{"compound": "trigonal Al₃Co₂", "space_group": "No. 164", "method": "optB88-vdW", "lowest ω_opt(Γ) (< 0 if imaginary) [cm⁻¹]": 192.9}
{"compound": "tetragonal CsLiO₂Zn", "space_group": "No. 119", "method": "LDA", "lowest ω_opt(Γ) (< 0 if imaginary) [cm⁻¹]": 59.87}